Relaxed structures from a DFT study of interstitial Ni at the Ga core of the perfect 60° dislocation in GaAs (F-43m)

They can include metastable forms and reference structures, such as a clean host or a free molecule. Learned potentials proposed many of the starting structures, and made any amorphous part.

The defect in the dipole's cell (As288Ga288Ni, charge -2), relaxed in r2SCAN:
577
Lattice="18.9511 -19.7375 -0.8986 22.6495 19.7375 0.508 0 0 16.0337" pbc="T T T"
As 24.899 -0.416 -0.225
As 23.027 -3.701 0.007
Ga 18.336 -2.884 -0.006
Ga 25.339 -2.859 0.011
Ga 23.185 -6.164 0.136
As 16.1 -3.759 0.083
As 20.642 -16.857 0.203
Ga 23.02 -16.024 0.202
As 23.187 -13.556 0.232
Ga 25.551 -12.759 0.248
As 25.609 -10.268 0.226
Ga 20.924 -9.451 0.22
As 20.877 -6.99 0.16
As 27.97 -6.902 0.2
Ga 16.264 -6.201 0.221
As 30.378 -3.389 0.17
Ga 16.111 -16.037 0.263
As 16.271 -13.583 0.325
Ga 18.571 -12.743 0.264
As 18.621 -10.287 0.265
Ga 27.957 -9.421 0.265
Ga 30.316 -5.945 0.263
Ga 14.059 -9.493 0.386
As 14.009 -7.068 0.39
Ga 11.646 -3.021 0.415
As 11.14 -0.645 0.385
Ga 31.051 0.517 0.429
As 11.777 -10.304 0.516
Ga 32.995 -2.699 0.454
As 33.694 -0.31 0.517
Ga 9.473 -6.372 0.621
As 40.448 -0.438 0.637
As 7.16 -7.048 0.727
As 9.472 -3.988 0.743
Ga 36.043 0.448 0.657
As 36.459 2.881 0.827
Ga 5.17 -2.855 0.874
Ga 1.206 0.442 1.034
Ga 32.125 3.936 0.978
Ga 34.421 7.022 0.965
As 5.709 -0.437 1.069
Ga 8.134 0.33 1.065
As 8.819 2.745 1.135
As 32.112 6.334 1.082
As 11.313 6.006 1.247
Ga 27.557 7.088 1.246
Ga 29.811 10.279 1.168
As 29.923 3.001 1.315
Ga 11.355 3.454 1.262
Ga 13.651 6.929 1.324
As 13.657 9.449 1.27
As 27.515 9.508 1.262
Ga 16.006 10.269 1.342
As 16.07 12.751 1.339
Ga 25.33 13.594 1.341
Ga 25.467 3.721 1.44
As 18.406 6.148 1.407
As 25.316 6.175 1.361
Ga 20.715 6.977 1.407
As 20.67 9.44 1.375
Ga 22.975 10.278 1.353
As 23.028 12.737 1.377
Ga 18.428 13.553 1.388
As 18.635 16.014 1.438
As 25.503 16.046 1.416
As 14.446 -0.546 1.542
As 16.253 2.833 1.461
As 23.218 2.858 1.513
Ga 18.559 3.682 1.492
Ga 21.004 16.863 1.454
As 21.368 -0.443 1.735
Ga 16.676 0.383 1.665
Ga 23.63 0.416 1.714
As 28.308 -0.337 1.835
As 19.52 -3.72 2.02
Ga 21.798 -2.884 1.979
As 26.613 -3.648 2.059
Ga 14.933 -2.932 2.07
Ga 28.965 -2.74 2.098
Ga 19.531 -16.025 2.219
Ga 22.034 -12.734 2.238
As 22.091 -10.269 2.226
Ga 24.422 -9.448 2.22
As 17.418 -7.02 2.225
As 24.391 -6.975 2.156
Ga 19.696 -6.175 2.155
Ga 26.719 -6.123 2.179
As 17.202 -16.883 2.252
As 19.706 -13.566 2.26
Ga 15.165 -12.746 2.345
As 29.119 -10.31 2.289
Ga 17.475 -9.468 2.274
As 31.481 -6.875 2.298
As 15.192 -10.307 2.375
Ga 12.869 -6.27 2.411
Ga 33.867 -6.131 2.442
As 12.751 -3.856 2.397
Ga 10.633 -9.526 2.54
As 34.055 -3.66 2.48
As 10.612 -7.126 2.598
Ga 36.479 -2.871 2.554
Ga 32.851 0.625 2.632
As 37.056 -0.45 2.66
Ga 39.401 0.413 2.664
Ga 6.073 -6.207 2.755
Ga 8.461 -3.095 2.79
Ga 30.298 0.76 2.787
As 6.159 -3.774 2.853
Ga 35.438 3.756 2.866
As 35.527 6.189 2.945
As 2.274 -0.41 3.041
As 33.146 3.048 2.974
As 9.05 -0.727 3.093
Ga 4.649 0.438 3.073
As 5.202 2.867 3.104
Ga 7.649 3.623 3.135
Ga 30.976 7.114 3.097
Ga 28.762 3.95 3.245
As 7.758 6.116 3.158
As 28.686 6.352 3.244
Ga 10.138 6.898 3.23
As 30.959 9.519 3.152
As 12.667 2.705 3.305
Ga 12.49 10.333 3.252
Ga 26.391 10.311 3.285
As 26.423 12.748 3.329
Ga 13.145 0.233 3.424
As 26.609 2.889 3.444
Ga 14.989 3.636 3.422
As 14.878 6.122 3.352
As 21.885 6.154 3.416
Ga 17.209 6.962 3.397
Ga 24.167 7 3.366
As 17.182 9.437 3.357
As 24.112 9.453 3.35
Ga 19.511 10.26 3.379
As 19.574 12.725 3.392
Ga 21.902 13.564 3.392
Ga 24.433 16.894 3.436
As 19.767 2.853 3.522
Ga 22.045 3.695 3.501
As 22.101 16.023 3.453
As 17.903 -0.448 3.715
Ga 20.167 0.406 3.706
Ga 26.981 0.435 3.742
As 24.754 -0.446 3.781
As 23.01 -3.717 4.015
Ga 18.337 -2.883 4.003
Ga 25.315 -2.87 4.015
Ga 23.176 -6.176 4.144
As 16.101 -3.757 4.092
As 20.643 -16.859 4.217
Ga 23.02 -16.025 4.214
As 23.187 -13.557 4.242
As 25.607 -10.27 4.235
Ga 20.921 -9.458 4.228
As 20.869 -6.998 4.168
As 27.964 -6.908 4.208
Ga 16.265 -6.199 4.23
As 30.359 -3.412 4.179
Ga 16.114 -16.046 4.273
As 16.269 -13.59 4.334
Ga 25.551 -12.761 4.257
Ga 18.57 -12.748 4.272
As 18.617 -10.292 4.273
Ga 27.955 -9.426 4.274
Ga 30.31 -5.963 4.272
Ga 14.063 -9.488 4.394
As 14.011 -7.063 4.397
Ga 11.646 -3.02 4.423
As 11.139 -0.645 4.393
As 11.781 -10.293 4.521
Ga 32.937 -2.743 4.467
Ga 9.473 -6.372 4.63
As 7.16 -7.048 4.736
As 33.644 -0.358 4.687
As 40.448 -0.439 4.675
Ga 36.001 0.412 4.672
As 9.472 -3.988 4.752
As 36.463 2.852 4.845
Ga 5.171 -2.854 4.883
Ga 32.112 3.962 5.025
Ga 34.435 7.035 4.968
As 5.709 -0.437 5.081
Ga 8.134 0.331 5.075
Ga 1.207 0.44 5.058
As 8.82 2.745 5.145
As 32.124 6.357 5.069
Ga 29.811 10.28 5.179
Ga 30.3 0.864 5.342
As 29.839 3.238 5.259
Ga 11.357 3.453 5.271
As 11.314 6.005 5.255
Ga 13.652 6.927 5.332
Ga 27.55 7.093 5.274
As 13.658 9.447 5.278
As 27.513 9.512 5.28
Ga 25.33 13.594 5.349
Ga 25.452 3.732 5.423
As 18.408 6.145 5.416
As 25.308 6.183 5.371
Ga 20.715 6.976 5.415
As 20.671 9.438 5.385
Ga 16.008 10.266 5.354
Ga 22.976 10.278 5.362
As 16.07 12.748 5.355
As 23.029 12.736 5.387
Ga 18.429 13.552 5.401
As 25.504 16.047 5.426
As 16.253 2.832 5.47
As 23.209 2.859 5.524
Ga 18.559 3.68 5.502
As 18.635 16.015 5.461
Ga 21.005 16.862 5.471
As 14.447 -0.546 5.55
Ga 16.677 0.383 5.673
As 21.347 -0.446 5.764
As 28.251 -0.324 5.774
Ga 23.601 0.416 5.757
As 19.517 -3.722 6.03
Ga 21.793 -2.886 5.99
As 26.605 -3.648 6.061
Ga 14.933 -2.933 6.078
Ga 28.943 -2.716 6.091
Ga 19.525 -16.027 6.23
Ga 22.031 -12.736 6.247
As 22.089 -10.271 6.234
Ga 24.42 -9.451 6.229
As 17.416 -7.022 6.234
As 24.388 -6.977 6.164
Ga 19.694 -6.177 6.165
Ga 26.715 -6.124 6.186
As 17.193 -16.888 6.267
As 19.702 -13.568 6.27
As 29.118 -10.314 6.297
Ga 17.473 -9.47 6.283
As 31.478 -6.883 6.306
Ga 15.161 -12.748 6.352
As 15.19 -10.309 6.382
Ga 12.869 -6.27 6.42
As 12.751 -3.856 6.406
Ga 10.635 -9.528 6.55
Ga 33.86 -6.125 6.452
As 34.022 -3.648 6.5
As 10.613 -7.127 6.607
Ga 36.456 -2.869 6.568
Ga 32.415 0.688 6.574
As 36.993 -0.442 6.7
Ga 39.361 0.412 6.689
Ga 6.074 -6.206 6.765
Ga 8.464 -3.094 6.798
As 6.161 -3.773 6.862
Ga 35.419 3.755 6.862
As 35.522 6.187 6.948
As 33.135 3.025 6.974
As 9.053 -0.727 7.101
As 2.274 -0.413 7.06
Ga 4.649 0.437 7.087
As 5.2 2.866 7.115
Ga 7.649 3.622 7.144
Ga 30.988 7.104 7.105
As 7.757 6.114 7.168
Ga 10.137 6.896 7.238
As 30.962 9.511 7.159
As 12.668 2.705 7.314
Ga 28.731 3.949 7.27
As 28.692 6.353 7.275
Ga 12.488 10.328 7.26
Ga 26.388 10.318 7.298
As 26.423 12.752 7.339
Ga 13.149 0.233 7.433
Ga 14.99 3.635 7.431
As 14.879 6.121 7.361
As 21.881 6.156 7.428
Ga 17.211 6.959 7.407
Ga 24.163 7 7.379
As 17.184 9.433 7.367
As 24.112 9.453 7.361
Ga 19.513 10.258 7.389
As 19.576 12.723 7.404
Ga 21.904 13.561 7.402
Ga 24.435 16.89 7.449
As 19.766 2.853 7.535
As 26.58 2.925 7.453
Ga 22.043 3.699 7.512
As 22.103 16.02 7.467
As 17.892 -0.45 7.73
Ga 20.152 0.405 7.727
Ga 27.06 0.51 7.718
As 24.829 -0.421 7.79
As 23.017 -3.707 8.023
Ga 18.335 -2.885 8.013
Ga 25.324 -2.858 8.022
As 16.099 -3.76 8.101
As 20.634 -16.86 8.229
Ga 23.014 -16.027 8.223
As 25.604 -10.274 8.244
Ga 20.92 -9.456 8.236
As 20.872 -6.995 8.177
As 27.957 -6.916 8.214
Ga 16.264 -6.202 8.239
Ga 23.179 -6.17 8.152
As 30.331 -3.427 8.174
Ga 16.091 -16.052 8.281
As 16.26 -13.594 8.343
As 23.183 -13.559 8.252
Ga 18.563 -12.75 8.281
Ga 25.548 -12.764 8.266
As 18.616 -10.292 8.282
Ga 27.951 -9.431 8.281
Ga 30.3 -5.974 8.275
Ga 14.061 -9.492 8.403
As 14.009 -7.067 8.406
Ga 11.647 -3.021 8.432
As 11.143 -0.645 8.402
As 11.779 -10.302 8.529
Ga 32.872 -2.718 8.48
Ga 9.475 -6.372 8.639
As 33.394 -0.282 8.623
As 7.162 -7.049 8.744
As 40.42 -0.439 8.691
Ga 35.834 0.432 8.67
As 9.473 -3.988 8.76
As 36.43 2.853 8.849
Ga 5.174 -2.856 8.893
Ga 32.137 3.936 9.024
Ga 34.433 7.024 8.979
As 5.717 -0.44 9.088
Ga 8.14 0.33 9.083
Ga 1.19 0.44 9.069
As 32.124 6.335 9.081
As 8.822 2.745 9.153
As 29.884 3.139 9.219
Ga 29.814 10.278 9.187
Ga 11.357 3.453 9.279
As 11.314 6.004 9.263
Ga 13.652 6.926 9.34
Ga 27.548 7.108 9.289
As 13.657 9.445 9.286
As 27.512 9.522 9.293
As 18.408 6.145 9.427
As 25.31 6.188 9.384
Ga 20.716 6.975 9.428
As 20.672 9.437 9.395
Ga 16.006 10.266 9.359
Ga 22.977 10.275 9.373
As 16.069 12.749 9.359
As 23.031 12.733 9.397
Ga 18.427 13.554 9.409
Ga 25.333 13.589 9.363
As 25.509 16.041 9.436
As 16.254 2.832 9.482
As 23.207 2.859 9.536
Ga 18.561 3.68 9.515
Ga 25.446 3.738 9.455
As 18.624 16.017 9.469
Ga 20.994 16.86 9.478
As 14.446 -0.546 9.562
Ga 16.676 0.383 9.688
As 21.364 -0.443 9.768
As 28.264 -0.36 9.771
Ga 23.625 0.417 9.753
As 19.521 -3.72 10.039
Ga 21.798 -2.883 10
As 26.605 -3.653 10.07
Ga 14.933 -2.933 10.088
Ga 28.956 -2.766 10.118
Ga 30.253 0.91 10.067
Ga 19.507 -16.031 10.238
As 22.086 -10.272 10.243
Ga 24.418 -9.452 10.237
As 17.418 -7.02 10.243
As 24.387 -6.977 10.173
Ga 19.696 -6.175 10.173
Ga 26.715 -6.13 10.195
As 17.166 -16.892 10.278
As 19.694 -13.571 10.279
Ga 22.025 -12.738 10.256
As 29.117 -10.314 10.305
Ga 17.474 -9.469 10.292
As 31.476 -6.883 10.31
Ga 15.16 -12.746 10.364
As 15.191 -10.307 10.392
Ga 12.869 -6.272 10.429
Ga 33.856 -6.115 10.449
As 12.751 -3.857 10.415
As 34.01 -3.639 10.486
Ga 10.635 -9.531 10.558
As 10.613 -7.129 10.615
Ga 36.433 -2.857 10.568
As 36.883 -0.419 10.695
Ga 39.29 0.413 10.685
Ga 6.075 -6.21 10.774
Ga 8.463 -3.096 10.808
Ga 32.555 0.682 10.775
As 6.162 -3.777 10.871
Ga 35.429 3.759 10.887
As 33.143 3.055 11.012
As 35.523 6.191 10.965
As 9.052 -0.728 11.111
As 2.283 -0.415 11.055
Ga 4.655 0.437 11.088
As 5.202 2.866 11.121
Ga 30.995 7.099 11.116
Ga 7.65 3.622 11.152
Ga 28.77 3.926 11.246
As 7.757 6.114 11.175
Ga 10.137 6.896 11.246
As 30.963 9.507 11.166
As 12.667 2.705 11.323
As 28.705 6.332 11.265
Ga 12.488 10.329 11.267
Ga 26.394 10.308 11.32
Ga 13.145 0.233 11.443
Ga 14.988 3.636 11.44
As 14.877 6.122 11.37
As 21.886 6.154 11.439
Ga 17.208 6.961 11.415
Ga 24.167 7.001 11.393
As 17.182 9.436 11.374
As 24.114 9.453 11.373
Ga 19.511 10.258 11.396
As 19.576 12.722 11.408
As 26.426 12.745 11.354
Ga 21.904 13.56 11.408
As 19.772 2.853 11.547
As 26.61 2.908 11.455
Ga 22.05 3.696 11.529
As 22.105 16.017 11.468
Ga 24.435 16.89 11.452
As 17.905 -0.447 11.739
Ga 20.17 0.406 11.737
Ga 27.067 0.482 11.75
As 24.832 -0.429 11.797
As 23.022 -3.707 12.033
Ga 18.339 -2.882 12.022
Ga 25.332 -2.864 12.038
As 16.102 -3.757 12.11
As 20.636 -16.86 12.228
Ga 23.015 -16.026 12.227
Ga 20.919 -9.456 12.246
As 20.873 -6.995 12.185
As 27.958 -6.918 12.224
Ga 16.266 -6.199 12.248
Ga 23.181 -6.17 12.162
As 30.339 -3.442 12.191
Ga 16.071 -16.057 12.299
As 23.183 -13.559 12.258
Ga 18.558 -12.752 12.291
Ga 25.548 -12.763 12.273
As 18.615 -10.293 12.291
As 25.604 -10.273 12.252
Ga 27.95 -9.432 12.29
Ga 30.3 -5.98 12.284
As 16.255 -13.597 12.355
Ga 14.063 -9.488 12.413
As 14.011 -7.064 12.415
Ga 11.646 -3.023 12.44
As 11.14 -0.648 12.41
As 11.782 -10.295 12.539
Ga 32.879 -2.705 12.477
Ga 9.474 -6.376 12.647
As 40.432 -0.44 12.654
Ga 35.784 0.425 12.736
As 7.162 -7.056 12.753
As 9.472 -3.991 12.769
As 33.34 -0.302 12.83
Ga 5.173 -2.855 12.899
As 36.41 2.846 12.884
Ga 34.433 7.033 12.995
As 5.715 -0.439 13.095
Ga 8.137 0.331 13.091
Ga 1.196 0.441 13.055
Ga 32.157 3.95 13.087
As 32.127 6.349 13.098
As 8.821 2.745 13.161
As 29.9 3.152 13.225
Ga 29.815 10.271 13.195
Ga 11.356 3.454 13.288
As 11.314 6.006 13.272
Ga 13.651 6.93 13.349
Ga 27.575 7.056 13.307
As 13.656 9.45 13.295
As 27.524 9.484 13.304
As 18.406 6.146 13.434
As 25.32 6.179 13.393
Ga 20.713 6.977 13.434
As 20.67 9.438 13.402
Ga 16.005 10.272 13.365
Ga 22.974 10.277 13.382
As 23.029 12.735 13.405
As 16.067 12.756 13.36
Ga 18.426 13.557 13.409
Ga 25.33 13.596 13.368
As 25.506 16.046 13.442
As 16.252 2.833 13.488
As 23.232 2.857 13.546
Ga 18.558 3.681 13.521
Ga 25.479 3.73 13.462
As 18.627 16.019 13.457
Ga 20.997 16.86 13.476
As 14.445 -0.547 13.568
As 28.381 -0.318 13.75
Ga 16.674 0.383 13.691
As 21.384 -0.439 13.781
Ga 23.653 0.415 13.774
Ga 30.497 0.884 13.87
As 19.524 -3.718 14.047
Ga 21.802 -2.881 14.009
As 26.623 -3.639 14.083
Ga 14.932 -2.933 14.095
Ga 28.975 -2.733 14.126
Ga 19.523 -16.026 14.241
Ga 24.422 -9.446 14.246
As 24.395 -6.97 14.182
Ga 19.697 -6.174 14.182
Ga 26.724 -6.118 14.205
As 17.192 -16.886 14.277
As 19.703 -13.566 14.285
Ga 22.032 -12.734 14.263
As 22.091 -10.267 14.251
As 29.118 -10.311 14.314
Ga 17.472 -9.469 14.301
As 17.418 -7.02 14.251
As 31.48 -6.875 14.324
Ga 15.15 -12.752 14.373
As 15.189 -10.31 14.401
Ga 12.868 -6.272 14.437
As 12.751 -3.857 14.424
Ga 33.866 -6.119 14.46
As 34.037 -3.648 14.476
Ga 10.635 -9.531 14.568
As 10.612 -7.13 14.625
Ga 36.464 -2.867 14.571
As 37.011 -0.441 14.652
Ga 39.371 0.414 14.667
Ga 6.074 -6.208 14.779
Ga 8.463 -3.095 14.815
Ni 32.557 0.65 14.765
As 6.16 -3.775 14.878
Ga 35.341 3.744 14.9
As 33.097 2.915 15.023
As 35.512 6.179 14.976
As 9.051 -0.727 15.118
As 2.274 -0.411 15.056
Ga 4.649 0.438 15.094
As 5.201 2.866 15.127
Ga 30.996 7.103 15.13
Ga 7.649 3.623 15.159
As 7.757 6.115 15.183
As 30.961 9.509 15.179
As 12.666 2.706 15.331
Ga 28.829 3.843 15.326
As 28.729 6.273 15.294
Ga 10.137 6.898 15.255
Ga 12.488 10.336 15.278
Ga 26.391 10.314 15.309
Ga 13.146 0.234 15.45
Ga 14.988 3.637 15.448
As 14.877 6.123 15.378
As 21.884 6.154 15.442
Ga 17.208 6.964 15.422
Ga 24.166 6.996 15.397
As 17.18 9.439 15.38
As 24.113 9.45 15.377
Ga 19.51 10.261 15.403
As 19.573 12.726 15.413
As 26.423 12.749 15.354
Ga 21.901 13.564 15.415
As 19.771 2.854 15.548
As 26.627 2.909 15.476
Ga 22.051 3.697 15.527
As 22.101 16.022 15.473
Ga 24.433 16.893 15.459
As 17.897 -0.449 15.741
Ga 20.159 0.405 15.734
Ga 27.16 0.499 15.739
